Pd9GaSn2 (P4/mmm) was studied in r2SCAN, where its mean Bader basin volume (Pd) equals 16.0 Å³, its mean Bader basin volume (Ga) equals 12.2 Å³ and its mean Bader basin volume (Sn) equals 15.4 Å³. Within r2SCAN+rVV10, S₄I₂O₁₅ (#1) is found to have a mean Bader basin volume (S) of 3.9 Å³, a mean Bader basin volume (I) of 23.7 Å³ and a mean Bader basin volume (O) of 15.6 Å³. C13H13ClO5 (C2) was studied in r2SCAN+rVV10, where its mean Bader basin volume (C) equals 8.4 Å³, its mean Bader basin volume (H) equals 5.8 Å³, its mean Bader basin volume (O) equals 15.8 Å³ and its mean Bader basin volume (Cl) equals 30.0 Å³. C₈H₈BrNOTe (#15) was studied in r2SCAN+rVV10, where its mean Bader basin volume (C) equals 10.0 Å³, its mean Bader basin volume (H) equals 6.6 Å³, its mean Bader basin volume (O) equals 14.4 Å³, its mean Bader basin volume (N) equals 14.1 Å³, its mean Bader basin volume (Te) equals 31.0 Å³ and its mean Bader basin volume (Br) equals 38.6 Å³. CoH₁₀P₄O₁₆ (#2) was studied in r2SCAN+U+rVV10, where its mean Bader basin volume (Co) equals 9.2 Å³, its mean Bader basin volume (H) equals 1.4 Å³, its mean Bader basin volume (P) equals 2.8 Å³ and its mean Bader basin volume (O) equals 16.0 Å³. ZnPtPdY (#160) was studied in r2SCAN, where its mean Bader basin volume (Y) equals 14.8 Å³, its mean Bader basin volume (Pd) equals 21.3 Å³, its mean Bader basin volume (Pt) equals 24.8 Å³ and its mean Bader basin volume (Zn) equals 13.8 Å³. Within r2SCAN, AlInAu₂Sr (#129) is found to have a mean Bader basin volume (Sr) of 19.2 Å³, a mean Bader basin volume (Au) of 31.6 Å³, a mean Bader basin volume (In) of 23.1 Å³ and a mean Bader basin volume (Al) of 9.0 Å³. ZnNi₃Ca₂Ge₄ (#115) was studied in r2SCAN, where its mean Bader basin volume (Ca) equals 13.1 Å³, its mean Bader basin volume (Ni) equals 15.6 Å³, its mean Bader basin volume (Zn) equals 14.9 Å³ and its mean Bader basin volume (Ge) equals 19.6 Å³. C9H6F3N (P21/c) was studied in r2SCAN+rVV10, where its mean Bader basin volume (C) equals 9.5 Å³, its mean Bader basin volume (H) equals 5.9 Å³, its mean Bader basin volume (N) equals 21.3 Å³ and its mean Bader basin volume (F) equals 14.8 Å³. Within r2SCAN, Sc6NiRu2 (Fmmm) is found to have a mean Bader basin volume (Sc) of 14.3 Å³, a mean Bader basin volume (Ni) of 26.7 Å³ and a mean Bader basin volume (Ru) of 32.1 Å³. Within r2SCAN, CuRhHfMg (#216) is found to have a mean Bader basin volume (Mg) of 5.4 Å³, a mean Bader basin volume (Hf) of 14.1 Å³, a mean Bader basin volume (Rh) of 25.8 Å³ and a mean Bader basin volume (Cu) of 18.5 Å³. PtSr₃O₆ (#148) was studied in r2SCAN, where its mean Bader basin volume (Sr) equals 17.4 Å³, its mean Bader basin volume (Pt) equals 11.4 Å³ and its mean Bader basin volume (O) equals 16.0 Å³. V₂LuK₃O₈ (#11) was studied in r2SCAN, where its mean Bader basin volume (K) equals 19.3 Å³, its mean Bader basin volume (Lu) equals 12.0 Å³, its mean Bader basin volume (V) equals 7.5 Å³ and its mean Bader basin volume (O) equals 17.1 Å³. Within r2SCAN, BaMg(CO3)2 (R-3c) is found to have a mean Bader basin volume (Ba) of 23.9 Å³, a mean Bader basin volume (Mg) of 4.6 Å³, a mean Bader basin volume (C) of 3.3 Å³ and a mean Bader basin volume (O) of 14.5 Å³. Within r2SCAN, BaSbF₇ (#14) is found to have a mean Bader basin volume (Ba) of 24.9 Å³, a mean Bader basin volume (Sb) of 8.2 Å³ and a mean Bader basin volume (F) of 15.1 Å³. HfCo2Ga3 (P6/mmm) was studied in r2SCAN, where its mean Bader basin volume (Hf) equals 15.5 Å³, its mean Bader basin volume (Co) equals 13.5 Å³ and its mean Bader basin volume (Ga) equals 14.0 Å³. Pt₆CoFe₂ (#69) was studied in r2SCAN, where its mean Bader basin volume (Fe) equals 9.4 Å³, its mean Bader basin volume (Co) equals 9.9 Å³ and its mean Bader basin volume (Pt) equals 16.7 Å³. Within r2SCAN, CrTeS (#216) is found to have a mean Bader basin volume (Cr) of 10.2 Å³, a mean Bader basin volume (Te) of 32.2 Å³ and a mean Bader basin volume (S) of 25.3 Å³. Within r2SCAN, AgLaBaSi₃ (#69) is found to have a mean Bader basin volume (Ba) of 26.1 Å³, a mean Bader basin volume (La) of 24.4 Å³, a mean Bader basin volume (Ag) of 24.6 Å³ and a mean Bader basin volume (Si) of 23.8 Å³. BaS₂ (#71) was studied in r2SCAN+rVV10, where its mean Bader basin volume (Ba) equals 27.4 Å³ and its mean Bader basin volume (S) equals 30.9 Å³. La2Rh2Al (Immm) was studied in r2SCAN, where its mean Bader basin volume (La) equals 22.4 Å³, its mean Bader basin volume (Rh) equals 26.3 Å³ and its mean Bader basin volume (Al) equals 14.0 Å³. Within r2SCAN+rVV10, PaSr₂P₃ (#12) is found to have a mean Bader basin volume (Sr) of 19.3 Å³, a mean Bader basin volume (Pa) of 20.8 Å³ and a mean Bader basin volume (P) of 33.4 Å³. C9H27Ge4 (R-3) was studied in r2SCAN+rVV10, where its mean Bader basin volume (Ge) equals 17.3 Å³, its mean Bader basin volume (C) equals 13.1 Å³ and its mean Bader basin volume (H) equals 7.4 Å³. Within r2SCAN, Zn₂Ca₂As₃ (#12) is found to have a mean Bader basin volume (Ca) of 14.0 Å³, a mean Bader basin volume (Zn) of 15.3 Å³ and a mean Bader basin volume (As) of 31.1 Å³. ZnIrTiSc (#216) was studied in r2SCAN, where its mean Bader basin volume (Sc) equals 9.9 Å³, its mean Bader basin volume (Ti) equals 10.6 Å³, its mean Bader basin volume (Ir) equals 27.7 Å³ and its mean Bader basin volume (Zn) equals 16.5 Å³. AmFe₂BaO₅ (#123) was studied in r2SCAN+U, where its mean Bader basin volume (Ba) equals 22.0 Å³, its mean Bader basin volume (Fe) equals 9.4 Å³, its mean Bader basin volume (Am) equals 16.4 Å³ and its mean Bader basin volume (O) equals 12.5 Å³. V₂O₅ (#1) was studied in r2SCAN+rVV10, where its mean Bader basin volume (V) equals 7.2 Å³ and its mean Bader basin volume (O) equals 15.5 Å³. Within r2SCAN+rVV10, Al₂AsSe₄ (#126) is found to have a mean Bader basin volume (Al) of 6.1 Å³, a mean Bader basin volume (As) of 22.4 Å³ and a mean Bader basin volume (Se) of 34.4 Å³. CsRbZn2Sb2 (P-3m1) was studied in r2SCAN+rVV10, where its mean Bader basin volume (Cs) equals 40.3 Å³, its mean Bader basin volume (Rb) equals 30.1 Å³, its mean Bader basin volume (Zn) equals 22.9 Å³ and its mean Bader basin volume (Sb) equals 44.7 Å³. Within r2SCAN+U+rVV10, WCl5 (C2/m) is found to have a mean Bader basin volume (W) of 11.8 Å³ and a mean Bader basin volume (Cl) of 28.2 Å³. SrLi₄Br₆ (#63) was studied in r2SCAN, where its mean Bader basin volume (Li) equals 4.0 Å³, its mean Bader basin volume (Sr) equals 19.1 Å³ and its mean Bader basin volume (Br) equals 37.8 Å³. Within r2SCAN, orthorhombic TiEu₂O₅ is found to have a mean Bader basin volume (Eu) of 15.2 Å³, a mean Bader basin volume (Ti) of 7.7 Å³ and a mean Bader basin volume (O) of 14.9 Å³.